First-principles data

GeSi2 [#1], Sb substituting for Ge (next to 1 Ge and 3 Si), 1 in 8; PBEsol; lattice parameter a: 3.919 Å; b-axis length: 6.776 Å; c: 10.31 Å; average nearest-neighbor distance at the 4-coordinate dopant site: 2.576 Å; ΔV_atom/V_atom: 1.490 %
AlGa4Sb5 [#160]; PW91; computed minimum direct energy gap: 0.199 eV; vs observed: Al0.2Ga0.8Sb (alloy, F-43m): band gap = 0.94 eV (300 K, cast ingot, p-type 8.6e17 to 2.8e18 cm-3, optical)
C2SiTi [#156], N substituting for C (site 6 of 6), 1 in 18; PBEsol (remark: doubtful: the moment doesn't fit the electron count, so bands are partly filled on this k-mesh); net magnetic moment of the simulation cell (spin only): 0.741 μ_B; maximum site-projected spin moment: 0.091 μ_B
Al5P3Sb2 [#119]; PBEsol; harmonic mean of the directional hole effective masses: 0.259 m₀; Voigt–Reuss–Hill shear modulus: 36.94 GPa; Young's modulus (Voigt–Reuss–Hill average): 94.43 GPa; elastic stiffness coefficient c11: 129.6 GPa; elastic stiffness coefficient c12: 31.05 GPa
As3GaTi2 [#187], neutral Ga-site vacancy, 24-atom cell; revPBE; D(E) averaged from about 0.4 eV below to about 0.4 eV above EF: 0.457 states/eV per atom
alpha-gallia [#167], (0001) face, 9.1 Å film; HSE06@PBE; electron affinity (EA): 3.90 eV; vs observed: Ga2O3 (C2/m): electron affinity = 4 eV (approximate)
CNNb2 [#12], (100) face, 13.4 Å film; r2SCAN+rVV10; D(E) averaged from about 0.2 eV below to about 0.2 eV above EF: 0.354 states/eV per atom
Sn2GeSi [P3m1], neutral H interstitial, under -0.75% of biaxial strain in the (0001) plane, 36-atom cell, from the pure elements; PBEsol (remark: doubtful: it includes the strain energy of another functional's geometry); defect formation enthalpy ΔHf: 0.91 eV